First-principles data

SiCl4 on clean ZrN(100), coverage 0.73 per nm², reacted: split into SiCl3 (on Zr) and Cl (on Zr), 1 Si-Cl bond opened | vdW-DF2 (remark: the same calculation in r2SCAN+rVV10 missed its lab check; other products may be lower) | reactive adsorption energy from the gas (negative if exothermic): -4.02 eV
atomic F adsorbed on α-cristobalite SiO2(101) with 4.9 Cl per nm², coverage 0.61 per nm², reacted: on 1 Si, Cl came loose from the slab, and in the surface 1 Si-Cl bond opened | RPBE-D3//r2SCAN+rVV10 (remark: not checked against measurements; other products may be lower) | reactive adsorption energy from the gas (negative if exothermic): -2.20 eV